We ran r2SCAN on r2SCAN+rVV10 geometries on a t-ZrO2 (110) slab in vacuum (P42/nmc, 6 cation layers) (indexed in a 3.6 × 3.6 × 5.2 Å basis, double-sided HCl adsorption, 2 per side per 26 Å² cell) (remark: not checked against measurements; it may have no barrier to the lower form; only metastable) and found that its surface energy per unit area (mean of both faces, relative to the crystal and free HCl at 0 K) is 0.01 J/m², its E_form from bulk monoclinic P21/c and free molecular HCl at 0 K is 81.4 meV per cation and its average adsorption energy E_ads per HCl molecule, referenced to the clean slab (negative if favourable) is -1.542 eV.
When a freestanding Hf0.5Zr0.5O2 membrane with (001) faces and 12 cation layers, derived from the polar oIII polymorph (Pca2_1) (polar along c, Hf and Zr ordered in alternate layers, positive face carrying 1 extra OH⁻ and negative face 1 extra H⁺ per 26 Å²) is calculated with r2SCAN+rVV10 (remark: not checked against measurements), the surface energy per unit area (mean of both faces, relative to the crystal and free H2O at 0 K) is 1.48 J/m², the E_form from bulk monoclinic P21/c and free molecular H2O at 0 K is 242.8 meV per cation and the parent-crystal ΔE vs. bulk monoclinic (P21/c) is 39.3 meV per cation.
We ran r2SCAN+rVV10 on a free-standing (100) film of 12 cation layers cut from tetragonal (P42/nmc) HfO2 (indexed on a 3.6 × 3.6 × 5.2 Å cell, bare) (remark: not checked against measurements; it may have no barrier to the lower form; only metastable) and found that its surface energy per unit area (mean of both faces) is 1.86 J/m², its energy with respect to the bulk monoclinic (P21/c) phase is 482.8 meV per cation, its E − E_min (E_min: lowest energy found for this film) is 29 meV per cation and its absolute electrostatic potential energy difference between the vacuum regions on either side of the slab is 0.97 eV.